Within DFT-r2SCAN, SnSi<sub>3</sub>CGe<sub>3</sub> in No. 25 is found to have a m<sub>h</sub>* (harmonic average over directions) of 0.140 mₑ. MgHgS<sub>2</sub> in No. 115 was studied in DFT-PBE, where its m<sub>h</sub>* (harmonic average over directions) equals 0.370 mₑ. Sr2BiTaO6 in Pmm2 (at 6 GPa) was studied in vdW-DF2 (remark: doubtful), where its m<sub>h</sub>* (harmonic average over directions) equals 1.093 mₑ. LiAgIn<sub>2</sub>Te<sub>4</sub> in No. 82 was studied in r2SCAN+D3(BJ), where its m<sub>h</sub>* (harmonic average over directions) equals 0.303 mₑ. Within PBEsol+D3(BJ)-ATM, GeSiC<sub>2</sub> in No. 187 (under uniaxial strain of +0.5% in the [0001] direction) is found to have a m<sub>h</sub>* (harmonic average over directions) of 0.503 mₑ. Cs2PtI6 in Fm-3m (+1.6% biaxial strain in the (111) plane) was studied in r2SCAN+rVV10 (remark: doubtful), where its m<sub>h</sub>* (harmonic average over directions) equals 0.888 mₑ. In the lab, SiC (α, hexagonal, P63mc) at ambient pressure shows a hole mass of 1 m_e. Within DFT-PBE, 24R-SiC in R3m (at 4 GPa) is found to have a m<sub>h</sub>* (harmonic average over directions) of 0.623 mₑ. Within PBE+D3(BJ), Se<sub>3</sub>As<sub>2</sub>S<sub>11</sub> in No. 2 (+1.6% uniaxial deformation along [001], cell otherwise fixed) (remark: doubtful) is found to have a m<sub>h</sub>* (harmonic average over directions) of 1.795 mₑ. Rb<sub>2</sub>NaAgTi<sub>2</sub>O<sub>6</sub> in No. 5 was studied in DFT-r2SCAN (remark: doubtful), where its m<sub>h</sub>* (harmonic average over directions) equals 5.183 mₑ. Within PBE+D3, Ag<sub>3</sub>SbO<sub>3</sub> in No. 161 is found to have a m<sub>h</sub>* (harmonic average over directions) of 1.243 mₑ. Within GLLB-SC, GeSi<sub>5</sub>N<sub>8</sub> in No. 6 is found to have a m<sub>h</sub>* (harmonic average over directions) of 1.180 mₑ. A two-dimensional crystal of Cd<sub>3</sub>ICl<sub>5</sub> was studied in RPBE (remark: doubtful), where its m<sub>h</sub>* (harmonic average over directions) equals 3.048 mₑ. In the lab, unstrained ZnS (zincblende, F-43m) shows a hole mass of 0.59 m_e (300 K). zinc-blende ZnS in F-43m (-1.2% biaxial strain in the (001) plane) was studied in revPBE, where its m<sub>h</sub>* (harmonic average over directions) equals 0.382 mₑ. La4CuAlO8 in C2/m was studied in DFT-PBEsol (remark: doubtful: the gap is so narrow that the bands may be inverted), where its m<sub>h</sub>* (harmonic average over directions) equals 3.276 mₑ. Cd<sub>10</sub>SSe<sub>9</sub> in No. 8 (under +3% shear between [010] and [100]) was studied in optB88-vdW, where its m<sub>h</sub>* (harmonic average over directions) equals 0.163 mₑ. Within DFT-PBEsol, GeSi<sub>3</sub>O<sub>8</sub> in No. 10 (under uniaxial strain of -0.8% in the [100] direction) is found to have a m<sub>h</sub>* (harmonic average over directions) of 1.237 mₑ, a strain energy of 0.539 meV per atom and an applied uniaxial stress (σ > 0 for tension) of -2.241 GPa.